Computed values

Within PBEsol, TaNbP2 [Imm2] is found to have an atomic volume of 15.5 A^3/atom.
Within PBEsol, Ga2Al2SbAs3 [Fmm2] (at 1 GPa) is found to have a lattice constant a of 8.154 angstrom, a lattice constant b of 8.153 angstrom, a cell parameter along the c axis of 11.50 angstrom, a density of 4.691 g/cm^3, a ⟨dNN⟩ of 2.468 angstrom and a shortest bond length from Al to its first coordination sphere of 2.444 angstrom.
Within PBE, double perovskite Ba2NaReO6 is found to have a formation energy of -2.30 eV/atom.
Within r²SCAN, W3Mo2 [C2/m] ((001) biaxial strain, ε = -0.8%) is found to have a density of states N(E) averaged over approximately EF ± 0.2 eV of 0.471 states/eV per atom, a strain energy of 3.648 meV per atom and an average in-plane stress (tensile positive) of -4.565 GPa.